DFT results

CdCl$_{4}$Zn, 2D form by rev-vdW-DF2 => mean in-plane Young's modulus of the sheet 31.41 N/m
HfSSe, sheet by GGA-PBE => mean in-plane Young's modulus of the sheet 73.62 N/m
GeSSe, 2D form by GGA-PBE => mean in-plane Young's modulus of the sheet 60.19 N/m
W2S3Se, sheet by Stillinger-Weber (force field) => mean in-plane Young's modulus of the sheet 122.3 N/m